## Na3ErY2S6 in C2/m
r²SCAN results
electron m* (∥ a): 0.51 mₑ
m_e*[010]: 0.51 mₑ
m_e* (⊥ ab): 0.73 mₑ

## Mn3FeCo4 in P4/mmm
r²SCAN results
avg. Bader vol. (Mn): 10.6 Å³
avg. Bader vol. (Fe): 10.8 Å³
avg. Bader vol. (Co): 12.3 Å³

## Sr3HfV2O9 in C2
r2SCAN+U results
maximum local spin magnetic moment μ_spin within a sphere: 0.75 Bohr magnetons
relative energy of the lowest-lying non-altermagnetic spin structure (lowest altermagnet taken as zero): -26 meV per magnetic atom

## AsCl3 (arsenic trichloride) in P212121
r2SCAN + SOC results
r2SCAN band gap with spin-orbit coupling: 4.11 eV